{"formula": "NbB₂", "sg": "Pmmn", "case": "on the lattice of WB2", "xc": "DFT (r2SCAN)", "mean density of states in a window of roughly ±0.2 eV centred on E_F [states/eV per atom]": 0.565, "direction-averaged Drude plasma frequency [eV]": 4.718, "bulk resistivity × MFP, directional mean [10⁻¹⁶ Ω m²]": 9.402}
{"formula": "AlTe", "sg": "R3m", "xc": "DFT-LDA", "theoretical smallest direct gap [eV]": 1.537}